| formula | space group | case | method | remark | result |
|---|---|---|---|---|---|
| Co<sub>5</sub>Y<sub>2</sub>P<sub>2</sub> | P4/mmm | (001) biaxial strain, ε = +1.5% | SevenNet-0 (machine-learned potential) | - | atomic volume 14.3 Å³ per atom |
| ScCuS2 | R-3m | - | HSE03 | - | CBM effective mass 0.71 m_0 |
| NiCu<sub>3</sub>Pd<sub>4</sub>Mn | Fmm2 | under 6 GPa | DFT (PBEsol) | - | net spin moment 0.50 μB/atom |
| GaHgSbS | R3m | - | DFT (PBEsol) | without LO-TO splitting | highest Γ-point phonon frequency 311 cm⁻¹ |